crystal, symmetry, system, functional, remark, zero phonon line (electron capture at charge +2) [eV], relaxation energy (electron capture at charge +2) [eV], mean phonon energy (electron capture at charge +2) [meV], lower bound on the Huang Rhys factor (electron capture at charge +2), classical barrier to nonradiative capture (electron capture at charge +2) [eV], emission peak if radiative (electron capture at charge +2) [eV]
ZnSeO3, #62, "S(O), Wyckoff 8d, x = 0.19, y = 0.08, z = 0.37", r2SCAN with HSE06 band edges, further charges may be stable, 3.57, 2.38, 29, 83.0, 0.15, 1.20